Simulation summary

hydrogen-terminated Si(001)-2×1 surface, reaction PH3(g) + H* → PH2* + H2(g) (exchange with a surface group; the two bonds swap partners) at a surface Si atom, surface cell area 2.36 nm² by ωB97M-V//r2SCAN+rVV10 with a CCSD(T) cluster correction (remark: not checked against measurements) → activation barrier (from the adsorbed state) 2.57 eV, transition-state energy (relative to the separated reactants) 2.29 eV, reverse barrier (from the adsorbed products) 2.58 eV, overall barrier (largest rise from any state to a later one, desorption included) 2.57 eV
(101)-oriented alpha-cristobalite SiO₂ with a silanol number of 4.9 OH/nm2 (all single silanols), reaction O-SiH3* + NH2 → O-SiH2* + NH3 (hydrogen abstraction by a radical; following O-H* + SiH3(NiPr2) → O-SiH3* + HNiPr2; the grafted Si is bonded to one O of the surface), 1.63 nm² surface cell by RPBE//r2SCAN+rVV10 (remark: not checked against measurements; depends by tenths of an eV on whether the radical is hydrogen-bonded; depends on whether the radical takes a hydrogen bond) → activation barrier (from the adsorbed state) 0.12 eV, transition-state energy (relative to the separated reactants) -0.09 eV, reverse barrier (from the adsorbed products) 1.01 eV, overall barrier (largest rise from any state to a later one, desorption included) 0.24 eV